| Compound | Case | Functional | Remark | Initial-state O 1s core-level binding energy shift relative to the O average in the defect-free film [eV] | Initial-state oxygen 1s core-electron binding energy minus that of the same atom without the defect [eV] |
|---|---|---|---|---|---|
| a-InGaO (In:Ga = 2:1) | O atom (of a hydroxyl; neighbours In at 2.10 Å (which has 6 O), In at 2.12 Å (6 O); H at 0.982 Å; 0.98 Å from the defect) at interstitial H (charge +1; as a hydroxyl; nearest metals In at 2.5 Å, In at 2.5 Å, In at 2.6 Å, In at 2.9 Å and Ga at 3.0 Å) | DFT-r2SCAN | not checked against measurements; a learned potential made the glass; without the cell's charged background, about 0.2 eV higher per unit of positive charge; with the core hole its sign may differ | 0.20 | 0.85 |
| a-InGaO (In:Ga = 1:1) | O atom (bonded to 2 In and 1 Ga; 2.76 Å from the defect) at interstitial H (charge -1; as a hydroxyl; nearest metals Ga at 2.3 Å, Ga at 2.6 Å, In at 2.6 Å, Ga at 2.7 Å and In at 2.7 Å) | DFT-r2SCAN | not checked against measurements; a learned potential made the glass; metals trap two of the electrons, and in HSE06 such forms are almost never as stable as charge +1; includes a lasting rearrangement of the glass; without the cell's charged background, about 0.2 eV higher per unit of positive charge; with the core hole its sign may differ | -0.21 | -0.15 |
| a-InGaZnO4 (cooling rate 3 K/ps) | O atom (neighbours Ga at 1.86 Å (which has 4 O), Ga at 1.87 Å (5 O), In at 2.17 Å (6 O); 2.9 Å from the defect) at an O vacancy holding one H (charge +1; as H on metal; the missing O was bonded to 1 In, 1 Ga and 1 Zn; nearest metals Zn at 1.8 Å, In at 2.0 Å, Ga at 2.5 Å, Ga at 3.3 Å and In at 3.7 Å) | DFT-r2SCAN | not checked against measurements; a learned potential made the glass; without the cell's charged background, about 0.2 eV higher per unit of positive charge; with the core hole its sign may differ | -0.21 | 0.20 |
| amorphous Ga-Zn oxide (Ga:Zn = 1:5) | O atom (bonded to 1 Ga and 2 Zn; 3.69 Å from the defect) at interstitial H (charge -1; as a hydroxyl; nearest metals Zn at 2.4 Å, Zn at 2.5 Å, Zn at 2.5 Å, Zn at 2.6 Å and Ga at 2.8 Å) | DFT-r2SCAN | not checked against measurements; a learned potential made the glass; metals trap two of the electrons, and in HSE06 such forms are almost never as stable as charge +1; includes a lasting rearrangement of the glass; without the cell's charged background, about 0.2 eV higher per unit of positive charge; with the core hole its sign may differ | -0.09 | 0.15 |
| amorphous oxide with a metal composition of In:Ga:Zn = 1:4:1 | O atom (bonded to 2 Ga and 2 Zn; 2.70 Å from the defect) at interstitial H (charge -1; as H on metal; nearest metals Ga at 1.7 Å, Zn at 1.9 Å, Ga at 2.5 Å, Ga at 2.6 Å and Ga at 3.2 Å) | DFT-r2SCAN | not checked against measurements; a learned potential made the glass; usually not the lowest form at this charge; without the cell's charged background, about 0.2 eV higher per unit of positive charge; with the core hole its sign may differ | 0.36 | -0.13 |
| a-GaZnO (Ga:Zn = 1:2) | O atom (bonded to 1 Ga and 2 Zn; 3.83 Å from the defect) at interstitial H (charge -1; as a hydroxyl; nearest metals Ga at 2.4 Å, Ga at 2.5 Å, Zn at 2.8 Å, Ga at 2.8 Å and Zn at 3.3 Å) | DFT-r2SCAN | not checked against measurements; a learned potential made the glass; it may ionize in a larger cell; metals trap two of the electrons, and in HSE06 such forms are almost never as stable as charge +1; includes a lasting rearrangement of the glass; without the cell's charged background, about 0.2 eV higher per unit of positive charge; with the core hole its sign may differ | -0.27 | -0.13 |
| a-InGaO (In:Ga = 1:5) | O atom (bonded to 2 Ga; 2.79 Å from the defect) at an O vacancy holding one H (charge -1; as H on metal; the missing O was bonded to 1 In and 2 Ga; nearest metals In at 1.8 Å, Ga at 2.0 Å, Ga at 2.2 Å, Ga at 3.3 Å and Ga at 3.5 Å) | DFT-r2SCAN | not checked against measurements; a learned potential made the glass; metals trap two of the electrons, and in HSE06 such forms are almost never as stable as charge +1; without the cell's charged background, about 0.2 eV higher per unit of positive charge; with the core hole its sign may differ | -0.21 | 0.15 |
| amorphous oxide with a metal composition of In:Ga:Zn = 2:3:1 | O atom (bonded to 2 In, 1 Ga and 1 Zn; 2.56 Å from the defect) at an O vacancy with one H 5.5 Å away (charge +1; as H on metal; the missing O was bonded to 1 In and 2 Ga; the metals nearest to the vacant site are Ga at 1.8 Å, Ga at 2.1 Å, In at 2.3 Å, Ga at 2.8 Å and Ga at 3.3 Å) | DFT-r2SCAN | not checked against measurements; a learned potential made the glass; without the cell's charged background, about 0.2 eV higher per unit of positive charge; with the core hole its sign may differ | -0.14 | -0.21 |
| amorphous oxide with a metal composition of In:Ga:Zn = 3:2:1 | O atom (bonded to 2 In and 1 Ga; 3.38 Å from the defect) at an O vacancy (charge 0; the missing O was bonded to 3 In; nearest metals In at 1.7 Å, In at 2.0 Å, In at 2.3 Å, Ga at 3.0 Å and Ga at 3.5 Å) | DFT-r2SCAN | not checked against measurements; a learned potential made the glass; with the core hole its sign may differ | 0.21 | -0.19 |